amorphous SiO2 with 4.1 OH groups/nm², Zr atom (in a molecule with no bond to the surface; bonded to 4 N) of intact adsorbed Zr(NEtMe)4, at a coverage of 0.69/nm²; PBEsol ΔSCF on r²SCAN+rVV10 geometries (remark: not checked against measurements; one small patch, and a learned potential made the glass; the surface is metastable, as it has a lower form; at best metastable, as a reacted form is lower; less sure for a transition metal in a compound); core-level Zr 3d5/2 binding-energy shift (relative to Zr bonded to 4 N in gaseous Zr(NEtMe)4): 0.82 eV
gaseous Ir(OMe), name: methoxoiridium; ωB97M-V//ωB97X-D3(BJ) (remark: not a one-electron transition, so may not be a spectrum's first strong band); Ir 5d AO contribution to the ionized MO (vertical ionization): 100 %; root-mean-square (RMS) radius of the orbital from which the electron is removed in vertical ionization: 1.0 angstrom
4H polytype of SiC (P6₃mc) with arsenic substituted for 2.78% of its silicon atoms (1.3×10²¹ dopants per cm³), neutral dopant in a periodic supercell, quasi-cubic site with 4 C neighbors, undoped r2SCAN lattice parameters, 3m site symmetry, without SOC; TASK on r²SCAN geometries (remark: not checked against measurements; another form is close in energy, and other methods may prefer it); E_V(doped) − E_V(undoped) with the host cores aligned: -0.043 eV; unfolded spectral weight of the valence band maximum: 99 %; VBM weight on As: 0.4 %; doping-induced conduction band edge shift (aligned at the host cores): -0.098 eV; Bloch spectral weight of the CB edge: 99 %; As-projected weight of the conduction-band edge: 3.8 %
Fe (Im-3m), bound vacancy–nitrogen pair, FM state, N 5-fold coordinated to Fe; RPBE (remark: not checked against measurements); interstitial N–vacancy binding energy without zero-point correction (positive = attractive): 0.71 eV; ZPE-corrected binding energy of interstitial nitrogen to the vacancy (positive for attraction): 0.71 eV